1. Cu<sub>2</sub>CdZrTe<sub>4</sub> (P-42m, No. 111): r2SCAN formation energy -0.6 eV/atom
2. Ba<sub>2</sub>BiAt (I4<sub>1</sub>/amd, No. 141): r2SCAN+rVV10 formation energy -1.5 eV/atom
3. CaNi(TeO<sub>3</sub>)<sub>2</sub> (C2/c, No. 15): r2SCAN+U (remark: the magnetic order is undecided) largest atomic moment 1.70 μB, magnetisation 0.00 T, lead of parallel spins over the best other order 0.0 meV per magnetic atom
4. TlBa<sub>2</sub>NiO<sub>5</sub> (Imma, No. 74): r2SCAN+U formation energy -1.9 eV/atom